Calculated properties

With r²SCAN, we obtain for OsIr7Al8 (Pm-3m) a resistivity ρ at 300 K of 1.9 uOhm cm.
Calculations on Sr3Ga3Si2AsO14 (P321) with PBEsol yield a calculated lowest direct bandgap of 3.63 eV.
Calculations on Mg3Cd2N (P-3m1) with r²SCAN yield a magnetic moment of 0.00 μ_B/atom.
Calculations on MgAgAs (F-43m) with r²SCAN yield a volumetric mass density of 5.54 g/cm³, an energy above the lowest-energy combination of other phases of 58 meV/atom and an E_coh per atom of 2.87 eV per atom.
With r²SCAN, we obtain for TiS2 (P-3m1) a magnetic moment of 0.00 μ_B/atom.
With r²SCAN, for the best-conducting or the mean polarisation, we obtain for K3NaB3N3 (P3) a photon energy at which the imaginary part of the interband dielectric function reaches 1 (highest-conductivity polarization or polarization average) of 5.38 eV and a lowest plasmon resonance energy (max-conductivity or avg. polarization) of 3.00 eV.
With PBE, we obtain for ZrSeI2 (C2/m) a formation energy from the elements of -0.92 eV per atom.
With r²SCAN+rVV10, for the best-conducting or the mean polarisation, we obtain for BaPb2Sb (P4/mmm) a lowest plasmon resonance energy (max-conductivity or avg. polarization) of 12.16 eV.
Calculations on K2ZrO3 (C2/m) with r²SCAN yield a formation energy from the elements of -2.69 eV per atom.
With r²SCAN, we obtain for Mn2FeNi (P4/mmm) a magnetic moment of 0.48 μ_B/atom.
Calculations on AlICl4 (C2/c) with r²SCAN+D4 yield a volumetric mass density of 2.56 g/cm³.
Calculations on LiCaFeN2 (P21/c) with r²SCAN yield a max. atomic moment of 3.11 μB, a J_s of 0.00 T and a lowest energy among non-FM spin configurations, referenced to FM of -626 meV per magnetic atom.
With BEEF-vdW, we obtain for SrUO4 (R-3m) a magnetic moment of 0.00 μ_B/atom.
Calculations on GaTeCl (P3m1) with r²SCAN yield an electron effective mass of 0.42 mₑ.
With r²SCAN, we obtain for TlLu2CuTe4 (R3m) an optical dielectric constant of 9.81.
With r²SCAN, we obtain for RbScF4 (P4/mmm) a cell volume per atom of 18.0 Å3/atom.